Task: estimate the r²SCAN result for Ca5Mo2N7 [P-1, triclinic].
Answer: volume 16 Å³/atom

Task: estimate the r²SCAN result for Ti6N [P-31m, trigonal].
Answer: volume 15 Å³/atom

Task: estimate the r2SCANh result for Ga3BN4 [Cm, monoclinic].
Answer: volume 10 Å³/atom

Q: What does r²SCAN give for TiV2Mn [Immm, orthorhombic]?
A: The volume is 13 Å³/atom.

Q: What does r2SCAN+rVV10 give for CsBiZnTe3 [Cmcm, orthorhombic]?
A: The volume is 36 Å³/atom.

Task: estimate the r²SCAN result for CaZrSb [P4/nmm, tetragonal].
Answer: volume 27 Å³/atom

Q: What does r2SCAN+rVV10 give for Zn5TeSe4 [I-4, tetragonal]?
A: The volume is 23 Å³/atom.

Task: estimate the r²SCAN result for MgHgZn2S4 [I-42m].
Answer: volume 22 Å³/atom

Q: What does r2SCAN+U give for MgMn2(PO4)2 [P-1, triclinic]?
A: The volume is 12 Å³/atom.

Q: What does r²SCAN give for In2AsSe [P4/mmm, tetragonal]?
A: The volume is 24 Å³/atom.

Q: What does r²SCAN give for KU2P3O14 [Pbcn, orthorhombic]?
A: The volume is 16 Å³/atom.

Q: What does r²SCAN give for LiLa(CN2)2 [P2_1/m, monoclinic]?
A: The volume is 13 Å³/atom.